DFT results

[LAK] AsBa₂O₆Ta (Fm3̄m): onset of strong absorption (10 per μm) = 3.282 eV, reflectance at 589 nm = 18.09 %, refractive index at 589 nm = 2.480, extinction coefficient at 589 nm = 0.000, refractive index at 193 nm = 2.015, extinction coefficient at 193 nm = 1.455
[DFT (PBEsol)] Ni2In-type F₂Sr (P6₃/mmc), P = 12 GPa: onset of strong absorption (10 per μm) = 7.769 eV, reflectance at 589 nm = 6.373 %, refractive index at 589 nm = 1.675, extinction coefficient at 589 nm = 0.000, refractive index at 193 nm = 1.851, extinction coefficient at 193 nm = 0.000; vs observed: F2Sr (Fm-3m) at ambient pressure: refractive index = 1.44 (nominal over transparency range)
[ωB97X] O₄Os (C2/c), P = 1.5 GPa: onset of strong absorption (10 per μm) = 9.583 eV, reflectance at 589 nm = 8.571 %, refractive index at 589 nm = 1.828, extinction coefficient at 589 nm = 0.000, refractive index at 193 nm = 2.021, extinction coefficient at 193 nm = 0.000
[M08-HX] AuCl₃ (P2₁/c), shear strain of +1.5% between the [001] and [010] directions: onset of strong absorption (10 per μm) = 5.466 eV, reflectance at 589 nm = 10.19 %, refractive index at 589 nm = 1.938, extinction coefficient at 589 nm = 0.000, refractive index at 193 nm = 1.674, extinction coefficient at 193 nm = 0.976
[HSE06 hybrid DFT] Pb2HfTiO6 (P4/mmm): onset of strong absorption (10 per μm) = 4.168 eV, reflectance at 589 nm = 18.99 %, refractive index at 589 nm = 2.545, extinction coefficient at 589 nm = 0.000, refractive index at 193 nm = 2.363, extinction coefficient at 193 nm = 1.792
[DFT (PBEsol)] CaBi2TiO6 (R3): onset of strong absorption (10 per μm) = 2.965 eV, reflectance at 589 nm = 23.27 %, refractive index at 589 nm = 2.864, extinction coefficient at 589 nm = 0.000, refractive index at 193 nm = 1.933, extinction coefficient at 193 nm = 1.964
[HSE06 hybrid DFT] Co2CrGaO6 (R3), +1.6% biaxial strain in the (0001) plane, other dimensions held: onset of strong absorption (10 per μm) = 2.966 eV, reflectance at 589 nm = 29.98 %, refractive index at 589 nm = 3.420, extinction coefficient at 589 nm = 0.000, refractive index at 193 nm = 2.255, extinction coefficient at 193 nm = 1.244
[r2SCAN+D3(BJ)] SbSc₃Se₂Te₄ (Pm): onset of strong absorption (10 per μm) = 1.774 eV, reflectance at 589 nm = 44.25 %, refractive index at 589 nm = 4.366, refractive index at 193 nm = 1.416, extinction coefficient at 193 nm = 1.436
[evGW0@r2SCAN] N₉Sb (R3̄): onset of strong absorption (10 per μm) = 5.947 eV, reflectance at 589 nm = 11.07 %, refractive index at 589 nm = 1.997, extinction coefficient at 589 nm = 0.000, refractive index at 193 nm = 3.482, extinction coefficient at 193 nm = 0.622
[r2SCAN meta-GGA] H₆IrRb₃ (Fm3̄m), P = 3 GPa: onset of strong absorption (10 per μm) = 4.970 eV, reflectance at 589 nm = 10.48 %, refractive index at 589 nm = 1.957, extinction coefficient at 589 nm = 0.000, refractive index at 193 nm = 1.795, extinction coefficient at 193 nm = 1.088
[LAK] Mg2SiO4 (P-3m1): onset of strong absorption (10 per μm) = 7.030 eV, reflectance at 589 nm = 5.667 %, refractive index at 589 nm = 1.625, extinction coefficient at 589 nm = 0.000, refractive index at 193 nm = 1.858, extinction coefficient at 193 nm = 0.068; vs observed: Mg2SiO4 (forsterite): refractive index = 1.67 (at 589 nm, single value for birefringent crystal)
[TASK] β-GaSe (P6₃/mmc), uniaxial [0001] strain of +1%, laterally clamped: onset of strong absorption (10 per μm) = 3.876 eV, reflectance at 589 nm = 19.60 %, refractive index at 589 nm = 2.589, extinction coefficient at 589 nm = 0.000, refractive index at 193 nm = 1.834, extinction coefficient at 193 nm = 1.854; vs observed: unstrained GaSe (phase not stated): refractive index = 2.6 (mid-infrared)